Within DFT-r2SCAN, Ti-site Y in Ti5Si3 [P63/mcm] (lowest-energy inequivalent site) is found to have a magnetic moment of Y of 0 μB, a relaxation volume of 12.1 Å³, a shortest Y-Si distance of 2.68 Å and a shortest Y-Ti distance of 3.15 Å.

Within optB86b-vdW, AbbA BaaB AbbA-stacked 3-layer GaS (atomic planes listed from the bottom, A/B/C for anions and a/b/c for cations) (remark: not checked against measurements; this method probably binds layers somewhat too strongly) is found to have an interlayer binding energy (per interface) of 19.11 meV/Å².

in-plane Cu diffusion at the Rh(111)/TiN(111) coincidence interface (N-terminated TiN) (coincidence-site match of 16:13 surface cells, θ = 13.9°, TiN strain -0.4%, -0.4%) was studied in DFT-PBEsol (remark: the same calculation in r2SCAN missed its lab check; an idealized interface), where its activation energy including any defect formation (along [-101]) equals 2.62 eV, its activation energy including any defect formation (along [1-21]) equals 2.62 eV, its activation energy in the easiest direction minus the bulk's equals -1.16 eV and its activation energy in the easiest direction minus the bulk's, plus the segregation energy equals -1.64 eV.

Within harmonic transition-state theory on r2SCAN+rVV10//rev-vdW-DF2, RhCl(CO)2* → RhCl(CO)* + CO* on Rh(211) precovered with 11.2 H atoms/nm² (slab area 1.07 × 10⁻¹⁴ cm² per cell) (remark: the same calculation in rev-vdW-DF2 missed its lab check on clean surfaces' barriers; the barrier may be too high, as the path starts above the reactants' lowest state; any barrier to entering the layer is left out; the slab's lower magnetic state isn't used; may be too fast, as any rise to the separated fragments isn't counted) is found to have a log10 of the reaction probability per collision from the gas (300 °C, if the layer doesn't block it) of 0.0.

Within r2SCAN+rVV10, the band of the Si-O stretch of OH bonded to Si (mixed with the bend of OH bonded to Si; motion of the slab's own bonds; the higher in wavenumber of 2 such; 4 modes per cell) on SiO2(101) (α-cristobalite, 4.9 single silanols/nm²) (cell covering 1.6 square nanometres) (remark: not checked against measurements) is found to have an infrared intensity (per cell, field normal to the surface) of 210 km/mol.

A freestanding 0.46-nm-thick (10-10)-oriented thin film of Al3Ir [P63/mmc] (4-atomic-layer slab, Al termination on both surfaces, 300 K, current ∥ [0001]) was studied in PBEsol on rescaled r2SCAN geometries (remark: not checked against measurements; partly reconstructed from the ideal cut), where its ballistic conductance per width (Fermi level shifted by -0.2 eV) equals 2.63 G₀/nm, its ballistic conductance per width (Fermi level shifted by -0.1 eV) equals 3.08 G₀/nm, its ballistic conductance per width (Fermi level shifted by +0.1 eV) equals 4.32 G₀/nm and its ballistic conductance per width (Fermi level shifted by +0.2 eV) equals 4.16 G₀/nm.

Within DFT-HSE06, C on O's site in hexagonal La2O3 [P-3m1] (net spin 0 μB at charge +4 and 1 μB at charge +3, in a metastable form at charge +4) (remark: one charge is never the lowest (negative U); the host also self-traps holes; such energies were too low in their lab check) is found to have a vertical emission energy if radiative (hole capture at charge +3) of 1.39 eV and a vertical photoionization energy (hole release from charge +4) of 3.97 eV.

Within r2SCAN + Landauer transport, Cl substituting for Al at the Σ3 (112)[1-10] symmetric tilt grain boundary of L1₂ Al3Sc (segregant areal density 1.22 nm^-2) (remark: this method missed its lab check on pure metals' clean boundaries; may not be converged) is found to have a specific resistance added to the clean boundary's of 0.18 fΩ m², a specific resistance of 1.96 fΩ m², a mean electron reflection probability of 52.4 % and a Landauer conductance per area of 0.2675 ×10¹⁵ S/m².

Within r2SCAN on HSE06 geometries, Ti on In's site next to Zn on In's site in bixbyite In2O3 [Ia-3] (charge +1, spin 1/2, on the In site with 6 O at a mean 2.19 Å and the In site with 6 O at a mean 2.19 Å, about C1 symmetry, nucleus: O with 3 In at 2.16 to 2.26 Å, with the most spin) (remark: a lower, rearranged state exists; in a test radical the isotropic part was over 25% off the all-electron value) is found to have an isotropic ¹⁷O hyperfine coupling a of -87.0 MHz and an axial ¹⁷O hyperfine coupling b (A∥ = a + 2b) of -107 MHz.

Within DFT-HSE06, a defect pair of a H interstitial and Al-site Hf in theta-Al2O3 (global-minimum configuration found for each charge state) (remark: the pair may not be bound; not checked against measurements) is found to have a relaxation volume (charge +2, Fermi level at the valence band top) of 14.7 Å³, a relaxation volume (charge +2, Fermi level at the conduction band bottom) of 29.2 Å³, a slope of the formation energy with tensile biaxial strain in the (001) plane (charge +2, Fermi level at the valence band top) of -289 meV/% and a slope of the formation energy with tensile strain under uniaxial stress along [100] (charge +2, Fermi level at the valence band top) of -74 meV/%.

zinc blende GaN with Li on 2.08% of the cation sites and Ti on 4.17% of the cation sites (stress-free, one quasi-random Ga45Ti2LiN48 cell) was studied in r2SCAN+rVV10, where its effective coordination number of N equals 4.0 and its mean bond length of N equals 1.945 Å.

Within r2SCAN+rVV10, one N2 molecule on suspended single-layer 1H-WS2 containing an S divacancy made of one vacancy per face, as close together as possible (remark: r2SCAN+rVV10 missed its lab check on the few such cases measured; the molecule can also react with the sheet) is found to have an adsorption energy (in its physisorption well, negative if bound) of -0.149 eV.